## tetragonal bismuthyl iodide
r2SCAN meta-GGA results
heat of formation: -1.05 eV per atom

## CoSb2O6 (P42/mnm)
r²SCAN+U results
remark: in its own antiferromagnetic order
net magnetization: 0.00 μ_B/atom